Calculated properties

Within r2SCAN with HSE06 band edges, the point defect V_O in rhombohedral InScO3 (No. 148) (remark: further charges may be stable) is found to have a (2+/+) level relative to the valence band maximum of 2.72 eV, a (2+/+) level's depth below the conduction band minimum of 2.15 eV, a (+/0) level relative to the valence band maximum of 2.82 eV and a (+/0) level's depth below the conduction band minimum of 2.06 eV. Within HSE06, the point defect Cr_Sb in orthorhombic Ag3SbSe4 (No. 31) is found to have a (0/-) level relative to the valence band maximum of 0.32 eV and a (0/-) level's depth below the conduction band minimum of 0.56 eV.